First-principles data

gaseous MoCpCl(CO)3⁻, doublet, anion of: tricarbonylchloro(cyclopentadienyl)molybdenum
functional: ωB97X-D3(BJ)
zero-point vibrational energy: 3.004 eV

gaseous Si(SiH3)F⁺, doublet, cation of: fluoro(silyl)silicon
functional: ωB97X-D3(BJ)
zero-point vibrational energy: 0.738 eV
lowest harmonic vibrational wavenumber: 93 1/cm
harmonic wavenumber of the highest-frequency mode: 2338 1/cm